Calculated properties

SrSbS2I (P21/m); HSE; electron effective mass 0.33 electron masses
TiAu2 (I4/mmm), Pt substituting for Ti, 1 in 9; r²SCAN; density of states within about 0.4 eV of the Fermi level 0.606 states/eV per atom; spin polarisation near the Fermi level 19.46 %; net spin moment of the cell 3.441 μB; largest spin moment on one atom 0.648 μB
Hf₂Ti₄In₃ (C2/m, #12), neutral antisite indium on the titanium sublattice (In_Ti) (next to 2 Hf, 4 In and 6 Ti), 27-atom cell; HISS; density of states within about 0.4 eV of the Fermi level 0.451 states/eV per atom
ZrNb₂VN₄ (Pmm2, #25); r²SCAN; lattice constant a 2.977 Å; lattice constant b 5.469 Å; lattice constant c 5.165 Å